Computed values

Compound  Case  Theory  Remark  Result
CH3 on an a-SiO2 surface with an OH density of 4.1 nm⁻²  molecularly adsorbed at 0.69 per nm²  rev-vdW-DF2//r2SCAN+rVV10  the same calculation in r2SCAN+rVV10 missed its lab check; one small patch, and a learned potential made the glass; the surface is metastable, as it has a lower form  Ead (negative values indicate attraction to the surface) -0.13 eV
atomic N adsorbed on amorphous Al2O3 with 7.2 OH per nm²  coverage 0.90 per nm²  RPBE-D3//r2SCAN+rVV10  not checked against measurements; one small patch, and a learned potential made the glass; the surface is metastable, as it has a lower form; at best metastable, as a reacted form is lower in r2SCAN+rVV10; a bond of the surface opens  Ead (negative values indicate attraction to the surface) -1.14 eV; adsorption energy relative to ½ N2 3.92 eV
SiMe3(OH) adsorbed on Si(111), with one H on each top Si atom  molecularly adsorbed at 0.87 per nm²  rev-vdW-DF2//r2SCAN+rVV10  not checked against measurements  Ead (negative values indicate attraction to the surface) -0.27 eV
3-hexyne adsorbed on β-Si3N4(0001) with 6.0 F and 6.0 NH per nm²  molecularly adsorbed at 0.67 per nm²  r2SCAN+rVV10  not checked against measurements  Ead (negative values indicate attraction to the surface) -0.55 eV
hydroxylated monoclinic HfO2(-111) (2.3 terminal OH and 2.3 bridging OH per nm²) with adsorbed CH4  molecularly adsorbed at 0.76 per nm²  ωB97M-V//r2SCAN+rVV10  not checked against measurements  Ead (negative values indicate attraction to the surface) -0.31 eV
adsorbed MoOBr3 on Mo(111)  -  RPBE//rev-vdW-DF2  the same calculation in rev-vdW-DF2 missed its lab check; some starts fell apart, so it may be short-lived  adsorption energy, with more negative values meaning stronger binding -3.79 eV; formation energy ΔEf with respect to solid molybdenum and gaseous HBr, H2O and H2 -4.71 eV
TaF5 adsorbed on Ru(0001), with a quarter layer of O in hcp hollows (2×2)  coverage 0.99 per nm², intact  vdW-DF2  not checked against measurements; counts from the monomer, though the vapour can be largely dimers  Ead (negative values indicate attraction to the surface) -1.27 eV